compound  space group  system  functional  remark  result  experimental value
CdHg₂Te₃  Imm2  -  PBEsol  doubtful  VRH shear modulus G 12.96 GPa; Young's modulus E in the Hill approximation 35.23 GPa; Poisson's ratio (Hill) 0.359; polycrystalline longitudinal sound velocity 2.865 km/s; isotropic aggregate VS 1.342 km/s; Debye temperature from elastic constants 138.2 K  -
NaI (sodium iodide)  Fm3̄m  (110) biaxial strain, ε∥ = +2.4%, ε⊥ = 0  GW (G0W0@LDA)  -  computed electronic band gap 5.5 eV  unstrained NaI (Fm-3m): band gap = 5.9 eV
Ga₃Ir₂La₂Sb₃  Cm  (001) in-plane biaxial strain of -1%  vdW-DF-cx  -  D(E) averaged from about 0.2 eV below to about 0.2 eV above EF 0.370 states/eV per atom  -
Cd5ZnS6  P3m1  +1% biaxial strain in the (0001) plane, other dimensions held  HSE06  -  computed electronic band gap 2.3 eV  -
ZrSiC2  P4/mmm  -  SevenNet-l3i5 (machine-learned potential)  doubtful: it relaxed to a cell whose proportions differ from the given one's by over 8%  VRH shear modulus G 121.8 GPa; Young's modulus E in the Hill approximation 305.5 GPa; C11 417.2 GPa; C12 149.6 GPa; C13 42.09 GPa; C33 561.4 GPa  -
NaMg4LaP4  P2/m  -  r2SCAN  doubtful: it includes the strain energy of another functional's geometry  ΔEf -1.0 eV per atom  -
fcc gold  -  -  PBE  -  C44 29.36 GPa  C44 = 42 GPa (fcc)
wurtzite ZnTe  P63mc  -  PET-OMAD-S (machine-learned potential)  -  VRH shear modulus G 23.25 GPa; Young's modulus E in the Hill approximation 60.09 GPa; C11 81.65 GPa; C12 36.80 GPa; C13 25.94 GPa; C33 93.84 GPa  ZnTe (F-43m): shear modulus = 23.5 GPa, Young's modulus = 61.1 GPa
CsTlAs2F12  P-1  -2.4% biaxial strain in the (001) plane  PBEsol  -  E(ε) − E(0) 1.407 meV atom⁻¹; average in-plane stress (tensile positive) -0.609 GPa  -
Co₂CuNi₂Pd  P3m1  +1% [0001] uniaxial strain  EAM (force field)  -  volume 12 A^3/atom  -
HfO₄Sn  Cmmm  (001) biaxial strain, ε∥ = +3%, ε⊥ = 0  PBEsol  -  E(ε) − E(0) 26.01 meV atom⁻¹; average in-plane stress (tensile positive) 10.30 GPa  -
Al4PSb3  Pmm2  -  PBE  -  volume 28 A^3/atom  -
HfN₅Nb₂Ti₂  R3m  -1% [112̄0] uniaxial strain  PBEsol  -  computed electronic band gap 0.0 eV  -
SnGe4Si  P3m1  -2.25% biaxial strain in the (11-20) plane, other dimensions held  GFN1-xTB (tight binding)  -  lowest optical phonon frequency at Γ (imaginary shown as negative) 26.77 cm^-1  -
CdMgO₆Sn₂  R3  at 9 gigapascals  PBE  -  length of lattice vector a 5.379 angstrom; lattice parameter c 14.16 angstrom; crystal density 6.599 g/cm³; average nearest-neighbor distance ⟨dNN⟩ 2.059 angstrom; shortest bond length from O to its first coordination sphere 2.038 angstrom; first-shell O bond distance (max.) 2.187 angstrom  -
GeNi₂Si₃Zr₂  Pm  lattice fixed to that of Ti₂Ni₂GeSi₃  PBE  -  computed electronic band gap 0.0 eV  -
anti-Ruddlesden–Popper Ca4As2O  I4/mmm  -  PBEsol  -  VRH shear modulus G 43.96 GPa; Young's modulus E in the Hill approximation 106.6 GPa; C11 136.5 GPa; C12 22.46 GPa; C13 30.02 GPa  -
C₅Si₃Ti₂  R3m  (0001) in-plane biaxial strain of +3%  PBE  -  strain along the (0001) plane normal -1.500 %  -
PtCu3  Pm-3m  -  PBEsol  -  K0 200 GPa  -
C₂NbSi  P6₃mc  -  PBE  -  ΔEf 0.0 eV per atom  -
AsGa₂Sb  P3m1  -  r2SCAN  -  VRH shear modulus G 37.56 GPa; Young's modulus E in the Hill approximation 93.08 GPa; C11 113.5 GPa; C12 37.44 GPa; C13 24.50 GPa; C33 135.5 GPa  -
face-centered cubic palladium  -  (001) in-plane biaxial strain of -2%  r2SCAN  -  crystal density 11.95 g/cm³; average nearest-neighbor distance ⟨dNN⟩ 2.708 angstrom; shortest bond length from Pd to its first coordination sphere 2.708 angstrom; first-shell Pd bond distance (max.) 2.781 angstrom; strain along the (001) plane normal 3.200 %  unstrained Pd (Fm-3m): density = 12.02 g/cm³ (at STP)
ZnCl₂ (zinc(II) chloride)  R3̄m  -  r2SCAN+D3(BJ)-ATM  -  C33 23.80 GPa; C44 5.38 GPa; Poisson's ratio (Hill) 0.287  -
fluorite-type SiO2  Fm-3m  -  PBE+D2  doubtful: it includes the strain energy of another functional's geometry  energy per atom referenced to the Cc structure 1192 meV atom⁻¹  -